Calculations on the (210) surface of VNiSi in Pnma with DFT (r2SCAN) yield a surface energy of 2.23 J/m2. Calculations on CdAs2 in I4122 with r2SCAN+rVV10 yield a bulk modulus of 48 GPa. Calculations on the (116) surface of BaPd2PbAs in I4/mmm, no. 139 with DFT (r2SCAN) yield a surface energy of 0.67 J/m2. With DFT (r2SCAN), we obtain for the (10-10) surface of Ta2Nb in P-3m1, no. 164 a surface energy of 2.76 J/m2. Calculations on titanium(IV) carbonate (Ti(CO3)2) in P2_1/c, no. 14 with r2SCANh yield a calculated band gap of 3.23 eV. With hybrid DFT (HSE06), we obtain for CsTbS2 in P6_3/mmc, no. 194 (remark: 4f levels left out) a calculated least direct gap of 3.73 eV. With hybrid DFT (HSE06), we obtain for SnVO4 in I4_1md, no. 109 a formation energy of -2.09 eV/atom. Calculations on TaCuGe24Si32P6 in P1, no. 1 with hybrid DFT (HSE06) yield a calculated band gap of 0.38 eV. With DFT (r2SCAN), we obtain for the (001) surface of Mn2Fe3Ge in I4_1/amd, no. 141 a surface energy of 1.69 J/m2. With RPBE, we obtain for the (001) surface of PdAu2Se in Cmcm a work function of 4.89 eV. Calculations on Sr7Mn4O15 in P2_1/c, no. 14 with DFT (r2SCAN) yield a magnetic moment of 0.00 μB/atom. With r2SCAN+rVV10, we obtain for Sr2Au2Hg in P4/mbm, no. 127 a magnetic moment of 0.00 μB/atom.